r²SCAN with HSE06 band edges predicts that H at the N position (H_N) in silicon carbodiimide nitride (Si2CN4) in Aea2 (site 8b, first coordination shell 1 × C, average site–C distance 1.21 Å) (remark: the carriers may be the host's own; a charge may not be stable) has a lower limit of the stable charge states of -3 e. HSE predicts that Ba on Al's site in ScAl7N8 in Cm (an ordered alloy, on the 2a site with 4 N neighbours at a mean 1.91 Å) (remark: a lower state may be missing; a further charge may be stable; not checked against measurements) has a lower limit of the stable charge states of -1 e. r²SCAN with HSE06 band edges gives Ag at the Al position (Ag_Al) in YAl3N4 in Cm (chemically ordered alloy, 2a site, 4 N neighbors, mean bond length 1.96 Å) (remark: a further charge may be stable) a lower limit of the stable charge states of -2 e. HSE gives Er on B's site in zinc-blende BAs a lower limit of the stable charge states of 0.00 e. HSE gives Mn on Ce's site in ceria (CeO2) (remark: the carriers may be the host's own; a charge may not be stable; this method missed its lab check) a lower limit of the stable charge states of -3 e. r²SCAN with HSE06 band edges gives Er on B's site in Al7BN8 in Cm (an ordered alloy) (remark: the carriers may be the host's own; a charge may not be stable; a further charge may be stable) a lower limit of the stable charge states of 0.00 e. r²SCAN with HSE06 band edges gives As at the O position (As_O) in trigonal yttrium oxyfluoride (remark: this method missed its lab check) a lower limit of the stable charge states of -1 e. r²SCAN+rVV10 with HSE06 band edges predicts that As at an interstitial site (As_i) in h-boron nitride (remark: a lower state may be missing; a further charge may be stable) has a lower limit of the stable charge states of -3 e. HSE gives Pt at the La position (Pt_La) in hexagonal lanthanum oxide in P-3m1 (remark: a further charge may be stable) a lower limit of the stable charge states of -3 e. HSE gives interstitial Pt in HfZrO4 in Cmmm (remark: a further charge may be stable; a lower state may be missing; the carriers may be the host's own; a charge may not be stable; this method missed its lab check) a lower limit of the stable charge states of -4 e. DD-RSH-CAM predicts that interstitial Ag in α-TeO2 in P41212 (remark: a lower state may be missing; this method missed its lab check) has a lower limit of the stable charge states of -1 e. HSE gives Fe at the Mo position (Fe_Mo) in 2H-molybdenum diselenide (remark: a charge may not be stable; this method missed its lab check) a lower limit of the stable charge states of -4 e. DD-RSH-CAM gives interstitial B in MgZn7Se8 in F-43m (an ordered alloy) (remark: a lower state may be missing; this method missed its lab check) a lower limit of the stable charge states of -1 e. r²SCAN with HSE06 band edges gives interstitial Zn in C in Fd-3m (remark: a lower state may be missing; a charge may not be stable) a lower limit of the stable charge states of -2 e. DD-RSH-CAM predicts that Si at an interstitial site (Si_i) in BiSbTe3 in P2/m (ordered phase of the alloy) (remark: a lower state may be missing; a further charge may be stable; this method missed its lab check) has a lower limit of the stable charge states of 0.00 e. DD-RSH-CAM gives Si at an interstitial site (Si_i) in Ga3AlP4 in P-43m (ordered phase of the alloy) (remark: a lower state may be missing; the guest may have taken a host atom's site; a charge may not be stable; a further charge may be stable; this method missed its lab check) a lower limit of the stable charge states of -2 e. DD-RSH-CAM gives Rh on Cd's site in zinc-blende CdS in F-43m a lower limit of the stable charge states of 0.00 e. HSE predicts that Co at an interstitial site (Co_i) in InAl3As4 in P-43m (ordered phase of the alloy) (remark: a lower state may be missing; this method missed its lab check) has a lower limit of the stable charge states of 0.00 e. HSE gives Ti on Si's site in ZrSiO4 in I41/amd (remark: this method missed its lab check) a lower limit of the stable charge states of -1 e. r²SCAN+rVV10 with HSE06 band edges gives Te at the S position (Te_S) in stibnite antimony trisulfide (Wyckoff position 4c, coordinated by 3 Sb at an average distance of 2.63 Å) (remark: a lower state may be missing; a charge may not be stable; a further charge may be stable) a lower limit of the stable charge states of -2 e. DD-RSH-CAM predicts that Er at the Mg position (Er_Mg) in MgZnSe2 in P-4m2 (ordered phase of the alloy) (remark: a charge may not be stable; a further charge may be stable; this method missed its lab check) has a lower limit of the stable charge states of -1 e. HSE predicts that Pt at the Ga position (Pt_Ga) in GaAlSb2 in P-4m2 (ordered phase of the alloy) (remark: a charge may not be stable) has a lower limit of the stable charge states of -2 e. HSE gives Pt at an interstitial site (Pt_i) in LiNbO3-type lithium tantalate (remark: a lower state may be missing; a further charge may be stable; this method missed its lab check) a lower limit of the stable charge states of -2 e. r²SCAN with HSE06 band edges gives Ce at the Ba position (Ce_Ba) in tetragonal barium titanate in P4mm (remark: the perfect host is probably unstable at 0 K; a lower state may be missing; a further charge may be stable; not checked against measurements) a lower limit of the stable charge states of 0.00 e. r²SCAN+rVV10 with HSE06 band edges predicts that B at the Se position (B_Se) in arsenic triselenide (As2Se3) in C2/m (Wyckoff letter i, multiplicity 4, bonded to 3 As, mean bond length 2.64 Å) (remark: a lower state may be missing; a further charge may be stable; this method missed its lab check) has a lower limit of the stable charge states of -3 e. DD-RSH-CAM gives Pd at the Al position (Pd_Al) in aluminum antimonide (AlSb) (remark: a charge may not be stable) a lower limit of the stable charge states of -3 e. DD-RSH-CAM gives Ta at the Al position (Ta_Al) in luzonite Ga3AlAs4 in P-43m (ordered phase of the alloy) a lower limit of the stable charge states of 0.00 e. r²SCAN with HSE06 band edges gives Mo at the Al position (Mo_Al) in α-aluminum fluoride (remark: a further charge may be stable; a charge may not be stable) a lower limit of the stable charge states of -2 e. DD-RSH-CAM gives Rh on Al's site in In3AlAs4 in P-43m (an ordered alloy) a lower limit of the stable charge states of -1 e. DD-RSH-CAM gives B at the S position (B_S) in 1T-hafnium disulfide in P-3m1 (remark: a charge may not be stable; a further charge may be stable) a lower limit of the stable charge states of -3 e. DD-RSH-CAM predicts that Ru at an interstitial site (Ru_i) in GaAl3P4 in P-43m (ordered phase of the alloy) (remark: a lower state may be missing; a charge may not be stable; this method missed its lab check) has a lower limit of the stable charge states of -2 e. HSE gives Ag at the Y position (Ag_Y) in YAG (YAG) in Ia-3d (remark: a further charge may be stable) a lower limit of the stable charge states of -2 e.